Calculations on Rb2AgRhCl6 (Fm-3m) with r²SCAN+rVV10 yield an average electron effective mass of 0.47 m0.

With r²SCAN+rVV10, we obtain for Rb8O3F2 (C2/m) an average electron effective mass of 0.45 m0.